Calculated properties

We ran r²SCAN+U, with HSE06's ε∞ on Sc3VO6 (space group R-3) and found that its highest Γ-point phonon frequency including LO–TO splitting is 757 cm^-1 and its spectral width with ε′ < 0 between 770 and 1250 cm⁻¹ is 0 cm^-1.